Simulation summary

a free-standing (011) film of 8 cation layers cut from polar orthorhombic (Pca21) Hf0.5Zr0.5O2 (polar axis c, Hf and Zr in alternate planes, with 3 NH3 taken up on each face per 37 Å² cell) was studied in one-shot HSE06 on r²SCAN+rVV10 orbitals and geometries (remark: not checked against measurements; some molecules are loosely bound and turn easily; sensitive to the arrangement of H; the k-mesh can miss a band edge), where its electron affinity E$_{vac}$ − E$_{C}$ (bulk E$_{C}$, surface with positive bound polarization charge) equals -0.22 eV and its χ (bulk CBM, P⁻ surface) equals 0.71 eV.

Within one-shot HSE06 on r²SCAN+rVV10 orbitals and geometries, an unsupported 2-cation-layer slab model of the rutile (P42/mnm) SnO$_{2}$ (100) surface (zero adsorbate coverage) (remark: not checked against measurements; a one-shot gap may be too wide; the k-mesh can miss a band edge) is found to have a depth of the conduction band minimum below the vacuum level, averaged over both faces of 5.83 eV and a calculated electronic band gap (counting any surface states) of 3.36 eV.

Within r²SCAN+rVV10, a free-standing (100) slab of antipolar orthorhombic (Pbca) ZrO$_{2}$ with 4 cation layers (10.1 x 5.3 x 5.1 Å reference cell for hkl, uncovered surfaces) (remark: not checked against measurements; the k-mesh can miss a band edge) is found to have a depth of the bulk conduction band minimum below the mean vacuum level of the two faces of 3.39 eV.

a free-standing (100) film of 5 cation layers cut from body-centred tetragonal (P42/mnm) ZnO (indexed on a 5.5 × 5.5 × 3.3 Å cell, bare) was studied in one-shot HSE06 on r²SCAN+rVV10 orbitals and geometries (remark: not checked against measurements; the k-mesh can miss a band edge), where its depth of the bulk conduction band minimum below the mean vacuum level of the two faces equals 4.55 eV.

an isolated slab with 8 metal-atom layers built from bulk P42/nmc HfO$_{2}$ in the (112) orientation (hkl for a 3.6 × 3.6 × 5.2 Å cell, 1 O_ads (peroxo) per 36 Å² cell per side) was studied in HSE06 on r²SCAN+rVV10 geometries (remark: not checked against measurements; the k-mesh can miss a band edge), where its bulk-based electron affinity of the surface with the higher vacuum level equals 3.16 eV and its bulk-based EA of the surface with the lower E$_{vac}$ equals 2.03 eV.

a Pbcn GeO$_{2}$ (110) slab model (α-PbO$_{2}$ prototype, 4 cation layers, no substrate) (4.3 x 5.3 x 4.8 Å reference cell for hkl, uncovered surfaces) was studied in r²SCAN+rVV10 (remark: not checked against measurements; the k-mesh can miss a band edge), where its depth of the bulk conduction band minimum below the mean vacuum level of the two faces equals 5.52 eV.

Within one-shot HSE06 on r²SCAN+rVV10 orbitals and geometries, a freestanding (11-20)-oriented film of wurtzite GaN (P63mc, 10 cation layers thick) (1 NH$_{3}$ adsorbed on each surface per 29 Å² cell) (remark: not checked against measurements; sensitive to the arrangement of H; the k-mesh can miss a band edge) is found to have a depth of the bulk conduction band minimum below the mean vacuum level of the two faces of 2.82 eV.

Within one-shot HSE06 on r²SCAN+rVV10 orbitals and geometries, a free-standing (100)-oriented anatase TiO$_{2}$ film (I41/amd, 9 cation layers thick) (zero adsorbate coverage) (remark: not checked against measurements; one-shot gaps come out too wide in this compound; the k-mesh can miss a band edge) is found to have a depth of the conduction band minimum below the vacuum level, averaged over both faces of 3.95 eV and a calculated electronic band gap (counting any surface states) of 4.12 eV.

Within one-shot HSE06 on r²SCAN+rVV10 orbitals and geometries, a free-standing (10-10) film of 6 cation layers cut from wurtzite (P63mc) AlN (at -2% biaxial strain, bare) (remark: not checked against measurements; the k-mesh can miss a band edge) is found to have a depth of the bulk conduction band minimum below the mean vacuum level of the two faces of 0.98 eV.